DFT results

BLYP run on GaHf2N(11-20) surface (R-3m), 7.9 Å thick film finished: electron work function = 2.79 eV
sX-LDA run on AlHg2AgTe4 (I-42m), gold replacing mercury, sublattice concentration 1/8 (remark: doubtful) finished: cell spin magnetic moment = 1 μB
DFT-PBEsol run on CuLaSrSe3(010) surface (P21/m), 10.3 Å thick film finished: E_surf = 0.74 J/m2
MEAM (force field) run on Fe4Mn3 (I4mm) finished: Hill shear modulus = 41.93 GPa, Hill-averaged Young's modulus = 115.4 GPa, elastic stiffness c11 = 237.2 GPa, elastic stiffness c12 = 89.96 GPa, elastic stiffness c13 = 140.4 GPa, elastic stiffness c33 = 184.1 GPa
sX-LDA run on NpSeO5 (P21/m) finished: calculated energy gap = 2.36 eV
SevenNet-l3i5 (machine-learned potential) run on Zr4Ta3Nb4VN4 (I4mm) finished: average volume per atom = 15.4 Å^3/atom
HISS run on Pd3Cs2S4(110) surface (Fmmm), 5.4 Å thick film finished: electron affinity (EA) = 2.63 eV
HISS run on SrSiV2O8 (P-3) finished: calculated energy gap = 5.20 eV
DFT-PBEsol run on AlSiCN (P3m1), bismuth replacing silicon, sublattice concentration 1/18 finished: substitutional energy = 6.76 eV
r2SCAN+D3(BJ) run on BiSb5Se4S2Te3 (P1) finished: E_form = -0.22 eV/atom
DFT-r2SCAN run on Sc5Ge3 (P63/mcm), niobium replacing scandium (8-fold site), doped with 5% niobium finished: density of states within about 0.4 eV of the Fermi energy = 0.615 states/eV per atom
PBEsol0 run on KH3Cu2Se2O10 (C2/m) finished: calculated E_gap (HOMO-LUMO) = 4.543 eV, highest spin moment of any atom = 0.788 μB